When CaIrGa$_{6}$ (space group P4/mmm, No. 123) is calculated with r2SCAN, the width of the photon-energy range with hyperbolic dispersion is 0.00 eV and the average interband contribution to Im(ε) in the 800–2500 nm range is 39.
When RbBiMnI$_{6}$ (space group P312, No. 149) is calculated with r²SCAN+U+rVV10, the EFG V$_{zz}$ (I) is -29.3 ×10²¹ V/m², the asymmetry parameter η of the I EFG tensor is 0.98, the unsigned quadrupole coupling constant (QCC) of I is 487 MHz and the max. NQR freq. (I) is 129 MHz.
When Er3Ni6Al2 (space group Im-3m) is calculated with r2SCAN, the C$_{11}$ is 173 GPa, the C$_{12}$ is 85.5 GPa and the C$_{44}$ is 76.0 GPa.
When CoPt$_{6}$Cu (space group Fm$\bar{3}$m, No. 225) is calculated with r2SCAN, the optical absorption per unit volume of a small spherical particle in water between 400 and 700 nm is 13 μm²/μm³ and the optical absorption per unit volume of a small spherical particle in water between 700 and 1350 nm is 2.3 μm²/μm³.
We ran r2SCAN on Rh$_{2}$Pt (space group P$\bar{3}$m1, No. 164) and found that its average Bader charge of Rh is 0.08 e and its average Bader charge of Pt is -0.16 e.
We ran r2SCAN on Mg10Zn3Ga3 (space group P-62m) and found that its mass per unit volume is 3.44 g/cc.
When LaPtIn$_{6}$ (space group P4/mmm, No. 123) is calculated with r2SCAN, the average Bader charge of La is 1.45 e, the average Bader charge of Pt is -1.33 e and the average Bader charge of In is -0.02 e.
When EuPaIr$_{2}$ (space group Pmmn, No. 59) is calculated with r2SCAN, the ρλ along the worst axis is 46.7 ×10⁻¹⁶ Ω m².